Q: What does r2SCAN give for an O atom (bonded to 2 In and 1 Ga; 3.02 Å from the defect) at an O vacancy holding one H (charge -1; as H on metal; the missing O was bonded to 2 Ga and 1 Zn; nearest metals Ga at 1.6 Å, Zn at 1.6 Å, Ga at 1.9 Å, Zn at 3.6 Å and Ga at 3.8 Å) in amorphous InGaZnO4 (remark: not checked against measurements; a learned potential made the glass; metals trap two of the electrons, and in HSE06 such forms are almost never as stable as charge +1; includes a lasting rearrangement of the glass; without the cell's charged background, about 0.2 eV higher per unit of positive charge; with the core hole its sign may differ)?
A: The O 1s BE shift (initial state only) vs. mean O BE of the defect-free film is -0.41 eV and the ΔE<sub>B</sub>(O 1s, initial state) with respect to the same site in the defect-free cell is -0.29 eV.